Calculated properties

compound & symmetry & functional & remark & energy of mixing from Ba2Sr2Zn and La2Sr2Zn in the I4/mmm structure [meV/atom] \\
\hline
orthorhombic BaLa3Sr4Zn2 & Amm2 & vdW-DF-cx & doubtful: it includes the strain energy of another functional's geometry & -25.13 \\